DFT results

a-GaZnO (Ga:Zn = 5:1), Ga atom (with a share of the trapped electrons; neighbours O at 1.86, 1.89 and 1.96 Å; nearest metal Ga at 2.49 Å; 1.52 Å from the defect) at an O vacancy (charge 0; the missing O was bonded to 3 Ga; nearest metals Ga at 1.5 Å, Ga at 1.7 Å, Ga at 2.4 Å, Ga at 3.1 Å and Ga at 3.4 Å) by DFT (r2SCAN) (remark: a learned potential made the glass) => gain of s electrons in the atom's sphere (relative to the same atom without the defect) 0.07
amorphous In-Ga-Zn oxide (In:Ga:Zn = 1:1:2), Zn atom (with a share of the trapped electrons; neighbours O at 1.95, 2.02 and 2.10 Å; nearest metal In at 2.69 Å; 1.61 Å from the defect) at an O vacancy (charge 0; the missing O was bonded to 2 In and 2 Zn; nearest metals Zn at 1.6 Å, In at 1.9 Å, In at 2.4 Å, Zn at 2.6 Å and Ga at 3.3 Å) by DFT (r2SCAN) (remark: a learned potential made the glass) => gain of s electrons in the atom's sphere (relative to the same atom without the defect) 0.05
amorphous In2O3 (a-In2O3), In atom (with a share of the trapped electrons; neighbours O at 2.08, 2.22 and 2.26 Å; nearest metal In at 2.93 Å; 3.18 Å from the defect) at interstitial H (charge -1; as a hydroxyl; nearest metals In at 2.4 Å, In at 2.6 Å, In at 2.6 Å, In at 2.9 Å and In at 2.9 Å) by DFT (r2SCAN) (remark: a learned potential made the glass; it may ionize in a larger cell; metals trap two of the electrons, and in HSE06 such forms are almost never as stable as charge +1; includes a lasting rearrangement of the glass) => gain of s electrons in the atom's sphere (relative to the same atom without the defect) 0.17
a-InGaO (In:Ga = 1:1), In atom (with a share of the trapped electrons; neighbours O at 2.07, 2.17, 2.48 and 2.62 Å; nearest metal In at 2.73 Å; 2.67 Å from the defect) at interstitial H (charge -1; as a hydroxyl; nearest metals Ga at 2.4 Å, Ga at 2.6 Å, Ga at 2.6 Å, In at 2.7 Å and In at 3.4 Å) by DFT (r2SCAN) (remark: a learned potential made the glass; metals trap two of the electrons, and in HSE06 such forms are almost never as stable as charge +1) => gain of s electrons in the atom's sphere (relative to the same atom without the defect) 0.18
a-InZnO (In:Zn = 2:1), Zn atom (with a share of the trapped electrons; neighbours O at 1.94, 2.05 and 2.08 Å; nearest metal Zn at 2.41 Å; 1.74 Å from the defect) at an O vacancy with one H 3.7 Å away (charge -1; as H on metal; the missing O was bonded to 1 In and 2 Zn; the metals nearest to the vacant site are Zn at 1.7 Å, In at 1.8 Å, Zn at 1.8 Å, Zn at 3.0 Å and In at 3.4 Å) by DFT (r2SCAN) (remark: a learned potential made the glass; it may ionize in a larger cell; metals trap two of the electrons, and in HSE06 such forms are almost never as stable as charge +1) => gain of s electrons in the atom's sphere (relative to the same atom without the defect) 0.06
a-InGaO (In:Ga = 1:5), Ga atom (with a share of the trapped electrons; neighbours O at 1.86, 1.88 and 1.91 Å; nearest metal Ga at 2.38 Å; 1.92 Å from the defect) at an O vacancy holding one H (charge -1; as H on metal; the missing O was bonded to 3 Ga; nearest metals Ga at 1.4 Å, Ga at 1.9 Å, Ga at 2.0 Å, Ga at 3.2 Å and Ga at 3.5 Å) by DFT (r2SCAN) (remark: a learned potential made the glass; metals trap two of the electrons, and in HSE06 such forms are almost never as stable as charge +1) => gain of s electrons in the atom's sphere (relative to the same atom without the defect) 0.13
amorphous Ga2O3 (a-Ga2O3), Ga atom (with a share of the trapped electrons; neighbours O at 1.93, 1.94 and 2.18 Å; nearest metal Ga at 2.45 Å; 2.33 Å from the defect) at an O vacancy (charge 0; the missing O was bonded to 3 Ga; nearest metals Ga at 2.1 Å, Ga at 2.1 Å, Ga at 2.3 Å, Ga at 3.0 Å and Ga at 3.2 Å) by DFT (r2SCAN) (remark: a learned potential made the glass) => gain of s electrons in the atom's sphere (relative to the same atom without the defect) 0.17
amorphous In-Ga-Zn oxide (In:Ga:Zn = 3:2:1), In atom (with a share of the trapped electrons; neighbours O at 2.18, 2.18, 2.19 and 2.37 Å; nearest metal Ga at 2.68 Å; 1.85 Å from the defect) at an O vacancy holding one H (charge -1; as H on metal; the missing O was bonded to 1 In, 2 Ga and 1 Zn; nearest metals Ga at 1.8 Å, In at 1.9 Å, Ga at 2.3 Å, Zn at 2.3 Å and Ga at 3.5 Å) by DFT (r2SCAN) (remark: a learned potential made the glass; metals trap two of the electrons, and in HSE06 such forms are almost never as stable as charge +1) => gain of s electrons in the atom's sphere (relative to the same atom without the defect) 0.13
amorphous In-Zn oxide (In:Zn = 1:1), In atom (with a share of the trapped electrons; neighbours O at 2.14, 2.18, 2.25 and 2.38 Å; nearest metal In at 3.00 Å; 1.71 Å from the defect) at an O vacancy with one H 2.2 Å away (charge -1; as H on metal; the missing O was bonded to 2 In and 1 Zn; the metals nearest to the vacant site are Zn at 1.7 Å, In at 1.7 Å, In at 1.9 Å, Zn at 3.1 Å and Zn at 3.5 Å) by DFT (r2SCAN) (remark: a learned potential made the glass; it may ionize in a larger cell; metals trap two of the electrons, and in HSE06 such forms are almost never as stable as charge +1) => gain of s electrons in the atom's sphere (relative to the same atom without the defect) 0.13